Computed values

| formula | symmetry | system | functional | remark | result |
|---|---|---|---|---|---|
| orthorhombic antiperovskite Ca3PN | - | - | a search for surface states (r²SCAN) | may differ on a face or cut of like energy | theoretical portion of the bandgap spanned by surface states 0.83 eV; theoretical energy by which filled surface states extend into the bandgap 0.00 eV; theoretical in-gap extent of unoccupied surface states below the bulk CBM 0.83 eV |
| NaSr7Zn8O16 | Cm, monoclinic | neutral O vacancy defect (VO), O-rich | r2SCAN meta-GGA | - | formation energy 0.83 eV |
| KBiTe2 | R-3m | (10-17) surface | r²SCAN+rVV10 | - | surface energy per unit area 0.37 J/m2 |
| GeSi11As | Cm | - | HSE06 hybrid DFT | - | net spin moment 0.00 μ_B/atom |
| Hf3Ti3N5 | C2/m, monoclinic | (13-3) facet | r2SCAN meta-GGA | - | workfunction 2.57 eV |
| Y5Ir3 | P4/ncc, tetragonal | - | r2SCAN meta-GGA | - | ΔE_f -0.83 eV per atom |
| NbNiSi | Pnma | (013) surface, no spin | r2SCAN meta-GGA | - | surface energy per unit area 2.59 J/m2 |
| CsSr3Mg7Al9N16 | P1 | (010) surface | r2SCAN meta-GGA | - | surface energy per unit area 1.43 J/m2 |
| Ta6Nb7Te26 | R-3c, rhombohedral | - | r²SCAN+D4 | - | theoretical energy gap 0.00 eV |
| Zn24Be7SiTe32 | P-43m, cubic | - | HSEsol | - | theoretical fundamental gap including spin–orbit effects 1.50 eV; crystal density 5.57 g/cm³; energy relative to the most stable decomposition products 44 meV per atom |
| C49O | R3m | - | HSE06 hybrid DFT | - | ΔE_f 0.18 eV per atom |
| Ga8Ge | Fmmm, orthorhombic | - | r²SCAN+rVV10 | - | net spin moment 0.00 μ_B/atom |
| MgIn2SnN4 | I-4, tetragonal | - | r²SCAN+rVV10 | - | mean atomic volume 14.6 Å³ per atom |
| BaMgGa2 | I41/amd, tetragonal | - | r²SCAN+rVV10 | - | shear modulus 21 GPa; Young's modulus 51 GPa |
| Ag24TeS7Br8 | P-1, triclinic | without spin polarization | r²SCANh | - | ΔE_f -0.27 eV per atom |
| Zr2Mn2FeAl | Cmcm, orthorhombic | - | r2SCAN meta-GGA | - | maximum local magnetic moment 3.25 μB; saturation magnetisation μ_0M_s 0.00 T; magnitude of the spin polarization at the Fermi level 0.00 %; energy of the lowest non-ferromagnetic order relative to the ferromagnetic state -13 meV per magnetic atom |
| La32RuSb23 | I-4 | - | DFT (PBEsol) | - | ΔE_f -1.10 eV per atom |
| Ta4Co2N | Fd-3m, cubic | - | r2SCAN meta-GGA | - | average surface energy of the equilibrium crystal shape 2.98 J/m2; flatness of the Wulff construction 1; elongation of the Wulff shape 1; Wulff shape sphericity Ψ 0.98; E_f of a 5 nm nanoparticle -0.281 eV per atom |
| RuGe | Pm-3m, cubic | (100) facet | r2SCAN meta-GGA | - | workfunction 4.60 eV |
| HgScAlSiO6 | C2 | - | a fit to the RPA's screening (on r²SCAN's bands) | - | screening wave vector 1.40 Å⁻¹ |
| MgRhIn2 | Cmcm | - | r2SCAN meta-GGA | - | crystal density 7.39 g/cm³; energy relative to the most stable decomposition products 19 meV per atom; cohesive energy E_c 3.39 eV per atom; DOS at the Fermi level 0.35 per eV per atom |
| Y7ScO12 | C2/c | - | HSE06 hybrid DFT | - | theoretical direct band gap 5.57 eV; crystal density 4.94 g/cm³; energy relative to the most stable decomposition products 14 meV per atom |
| Zr6Ge2Si9P | P-1, triclinic | (001) facet, slab: large | r2SCAN meta-GGA | - | H adsorption energy (r2SCAN) -0.56 eV; S adsorption energy (r2SCAN) -1.18 eV; r2SCAN adsorption energy of H relative to that of S 0.62 eV |
| Ba5Sn2O9 | I4/mmm | - | r2SCAN meta-GGA | - | ΔE_f -2.62 eV per atom |
| Zr2Ti3N6 | Cmmm | - | r2SCAN meta-GGA | - | crystal density 5.53 g/cm³; cohesive energy E_c 6.64 eV per atom; DOS at the Fermi level 0.231 per eV per atom |
| NaCoMnO4 | Pmmn | - | r2SCAN meta-GGA | - | net spin moment 0.00 μ_B/atom |
| GdPaO4 | I41/amd, tetragonal | - | HSE06 hybrid DFT | the magnetic order is undecided | net spin moment 0.00 μ_B/atom |
| Lu3Y3MoAs2 | P-62m, hexagonal | - | DFT (PBEsol) | - | net spin moment 0.00 μ_B/atom |
| Cu2TiO3 | Cm | - | r2SCAN meta-GGA | - | ΔE_f -1.88 eV per atom |
| Hf4Cd3PbN2 | P-3m1, trigonal | - | DFT-LDA | - | mean atomic volume 17.0 Å³ per atom |
| Sc2TiC2 | P-3m1, trigonal | - | r2SCAN meta-GGA | - | mean atomic volume 14.5 Å³ per atom |
| CaNiMnO4 | Pmc21 | - | r²SCAN+U | - | average linear thermal expansivity at T = 300 K from a full QHA calculation with r2SCAN+U 9.6 ppm/°C; r²SCAN+U fraction of the positive part of CTE(300 K) compensated by modes with γ_i < 0 0.00 % |